DFT results

Crystal	Functional	Remark	Thermochemical threshold energy at 0 K [eV]
the gas-phase dissociative ionization e⁻ + CCl3I → CCl2I + Cl⁺ + 2 e⁻	CCSD(T)//ωB97X-D3(BJ)	-	15.76
dissociative electron capture by gaseous SnBr<sub>2</sub> to give SnBr⁻ and atomic bromine	PBE0-D3(BJ)//ωB97X-D3(BJ)	not checked against measurements	1.93
gas-phase dissociative electron attachment e⁻ + ZnMeEt → ZnEt + CH3⁻	B2GP-PLYP-D3(BJ)//ωB97X-D3(BJ)	not checked against measurements	3.06
WO<sub>2</sub>⁻ formation through loss of neutral NH<sub>2</sub> in DEA to gaseous WO<sub>2</sub>(NH<sub>2</sub>)	CCSD(T)//ωB97X-D3(BJ)	not checked against measurements; spin-contaminated	2.48
gas-phase dissociative electron attachment e⁻ + SbMe2(NHMe) → SbMe2⁻ + NHMe	CCSD(T)//ωB97X-D3(BJ)	not checked against measurements	1.64
gas-phase ion-pair formation e⁻ + GaMeBr → GaBr⁻ + CH3⁺ + e⁻	PBE0-D3(BJ)//ωB97X-D3(BJ)	not checked against measurements	10.53
gas-phase ion-pair formation e⁻ + ZrCl3(NEtMe) → ZrCl2(NEtMe)⁺ (rearranged) + Cl⁻ + e⁻	ωB97M-V//ωB97X-D3(BJ)	not checked against measurements	8.03
the gas-phase dissociative electron attachment e⁻ + GaH2Br → GaH2⁻ + Br	B2GP-PLYP-D3(BJ)//ωB97X-D3(BJ)	not checked against measurements	2.90